{"formula": "OH-terminated α-cristobalite SiO₂(101) with 4.9 single Si-OH groups per nm²", "case": "band of the bend of OH bonded to Hf and Si (one mode per cell) at the reacting site after the step O-HfCl3* + O → O-HfOCl2* + Cl (earlier: HfCl4 binds at O-H and loses Cl as HCl), computational cell 1.6 nm² in area", "xc": "DFT (PBEsol)", "remark": "such values missed their lab check in r2SCAN+rVV10; the product may have lower forms", "harmonic normal-mode frequency [cm⁻¹]": 1010}